{"compound": "CH2CHCCH2* → CH2CHCCH* + H* on Mo(110)", "method": "RPBE//rev-vdW-DF2", "remark": "not checked against measurements", "reaction energy (each species adsorbed separately) [eV]": -0.69}